Computed values

Q: What does RPBE on r2SCAN geometries give for a Rh-for-vanadium substitution in trigonal divanadium nitride (V2N) (P-31m, no. 162) (Δμ_i ≤ 0 and vacancy E_f ≥ 0 as the only bounds on the rich limits, no limits from other compounds) (remark: not checked against measurements)?
A: The solution energy (V-rich, Rh from bulk Rh) is 2.16 eV and the solution energy (N-rich, Rh from bulk Rh) is 0.89 eV.

Task: estimate the r2SCAN result for a Sn-for-Rh substitution in cubic rhodium aluminide (RhAl) (Pm-3m, no. 221) (Δμ_i ≤ 0 and vacancy E_f ≥ 0 as the only bounds on the rich limits, no limits from other compounds) (remark: not checked against measurements; may not be converged with the cell's size).
Answer: solution energy (Rh-rich, Sn from bulk Sn) 4.92 eV and solution energy (Al-rich, Sn from bulk Sn) 3.14 eV

Task: estimate the PBEsol on r2SCAN geometries result for substitutional Bi in cubic silver (Ag) (Fm-3m, no. 225) (remark: not checked against measurements).
Answer: solution energy (against bulk Bi) 0.03 eV

Task: estimate the r2SCAN result for a Zr-for-Nb substitution in hexagonal niobium nitride (NbN) (P-6m2, no. 187) (Δμ_i ≤ 0 and vacancy E_f ≥ 0 as the only bounds on the rich limits, no limits from other compounds) (remark: not checked against measurements).
Answer: solution energy (Nb-rich, Zr from bulk Zr) -0.26 eV and solution energy (N-rich, Zr from bulk Zr) -2.92 eV

Q: What does PBEsol on r2SCAN geometries give for an Y-for-Si substitution in hexagonal pentatitanium trisilicide (Ti5Si3) (P63/mcm, no. 193) (remark: not checked against measurements)?
A: The solution energy (against bulk Y and bulk Si) is 5.25 eV.

Task: estimate the r2SCAN result for a S interstitial defect in tetragonal tungsten disilicide (WSi2) (I4/mmm, no. 139) (ground-state configuration, S adjacent to 6 Si and 2 W, for H2S reacting to give dissolved S and free H2) (remark: not checked against measurements).
Answer: solution energy (without zero-point energy) 7.40 eV and solution energy (with zero-point energy) 7.35 eV

Task: estimate the PBEsol on r2SCAN geometries result for an extra Ni atom in amorphous HfAl2O5 (charge +1, Fermi level at mid-gap, mean over cells' lowest sites) (remark: not checked against measurements; a learned potential made the glass; the glass settled further in some cells).
Answer: solution energy (against bulk Ni) 1.61 eV and solution energy (against a free Ni atom) -3.85 eV

Task: estimate the DD-PBE0 on r2SCAN geometries result for an interstitial Ti impurity in hydrogenated silicon nitride dielectric (amorphous SiN:H, [H] = 20 at.%) (q = +2, midgap Fermi level, mean over the most stable site in each supercell) (remark: not checked against measurements; the glass is a bond-switching model).
Answer: solution energy (against a free Ti atom) -3.76 eV

Task: estimate the r2SCAN result for interstitial Mo in NiSi2 (Fm-3m) (remark: not checked against measurements).
Answer: solution energy (against bulk Mo) 0.32 eV

Task: estimate the RPBE on rescaled r2SCAN geometries result for He bound to the Ti vacancy in orthorhombic titanium disilicide (TiSi2) (Cmcm, no. 63) (He coordination: 10 Si, includes vacancy creation, reference states: gaseous He, pure element for removed Ti) (remark: not checked against measurements).
Answer: solution energy (without zero-point energy) 3.87 eV and solution energy (with zero-point energy from r2SCAN) 3.97 eV

Task: estimate the HSE06 on r2SCAN geometries result for interstitial Co in amorphous Si4O5N2 (charge state 0, averaged over the lowest-energy site in each cell) (remark: not checked against measurements; a learned potential made the glass; charge or spin leaves the guest in some cells; an electronic state is unsure).
Answer: solution energy (against a free Co atom) -1.94 eV

Q: What does PBEsol on r2SCAN geometries give for Ir on Al's site in RuAl (Pm-3m) (remark: not checked against measurements)?
A: The solution energy (against bulk Ir and bulk Al) is 2.14 eV.

Task: estimate the PBEsol on r2SCAN geometries result for a Ti-for-vanadium substitution in hexagonal vanadium aluminum carbide (V2AlC) (P63/mmc, no. 194) (remark: not checked against measurements).
Answer: solution energy (against bulk Ti and bulk V) -0.36 eV

Task: estimate the optB86b-vdW on r2SCAN geometries result for a K-for-Os substitution in cubic OsAl (Pm-3m, no. 221) (remark: not checked against measurements).
Answer: solution energy (against bulk K and bulk Os) 5.03 eV

Task: estimate the PBE0-D3(BJ) on r2SCAN+rVV10 geometries result for one H2O molecule in amorphous As2Se3 network (lowest-energy solute site in one amorphous cell, centred 3.02 Å from the nearest atom of the solute-free host, minimum solute–host separation r(H–Se) = 2.50 Å) (remark: not checked against measurements; a learned potential made the glass).
Answer: solution energy (from the free gas, negative if bound) -0.58 eV